Computed values

PET-OMat-S (machine-learned potential) run on monoclinic ScInCd2Al2O8 (Pm, #6), under an applied pressure of 3 GPa finished: mean atomic volume = 12.2 A^3/atom
r2SCAN meta-GGA run on Sn2GeSiO8 (C2/m) finished: E_form = -2.05 eV per atom
DFT (PBE) run on monoclinic HgZnGaAs2 (P2/m, #10) finished: mean atomic volume = 22.2 A^3/atom
HSE06 hybrid DFT run on baddeleyite-type titanium(IV) oxide (P2_1/c, #14) finished: theoretical lowest direct bandgap = 3.839 eV [expt.: TiO2 (anatase, I41/amd): smallest direct gap 3.5 eV]
PBE+U run on orthorhombic Rb2VO3F (Pnma, #62) finished: E_form = -2.55 eV per atom
EAM (force field) run on monoclinic CoAu2Cu (C2/m, #12), (100)-plane biaxial strain: +2%, cell clamped out of plane finished: E_strained − E_unstrained = 12.45 meV atom⁻¹, average in-plane normal stress (+ tensile, − compressive) = 6.651 GPa
DFT (PBEsol) run on trigonal ScGaAl2N4 (P3m1, #156), (0001)-plane biaxial strain: -0.75% finished: E_strained − E_unstrained = 1.525 meV atom⁻¹, average in-plane normal stress (+ tensile, − compressive) = -2.705 GPa
PET-OMat-S (machine-learned potential) run on monoclinic Mo4Re (C2/m, #12), (001)-plane biaxial strain: +0.5% finished: E_strained − E_unstrained = 0.994 meV atom⁻¹, average in-plane normal stress (+ tensile, − compressive) = 2.029 GPa
r2SCAN0 run on wurtzite cadmium(II) selenide finished: theoretical lowest direct bandgap = 2.695 eV [expt.: band gap 1.73 eV (bulk)]
GLLB-SC run on monoclinic LiAgP2S6 (C2, #5), (010)-plane biaxial strain: -1.5%, cell clamped out of plane finished: theoretical lowest direct bandgap = 2.823 eV
DFT (PBE) run on rhombohedral CaMnO3 (calcium manganese oxide) (R-3, #148) finished: hole effective mass (harmonic mean over directions) = 3.622 m_e, largest atomic spin magnetic moment = 2.373 μ_B [expt.: CaMnO3 (perovskite, Pnma): ordered moment 2.7 μB (for Mn, 97% of Mn as Mn4+)]
DFT (PBE) run on VWS2Se2, 2D sheet (remark: doubtful: it includes the strain energy of another functional's geometry) finished: E_form = -0.71 eV per atom